Q: What does r2SCAN+rVV10 give for YMo2SbO9 (space group C2/c, monoclinic)?
A: The shear modulus μ is 29 GPa and the Young's modulus is 73 GPa.

Task: estimate the r2SCAN meta-GGA result for Sc6Ru5Ag (space group P-3m1, trigonal).
Answer: shear modulus μ 57 GPa and Young's modulus 151 GPa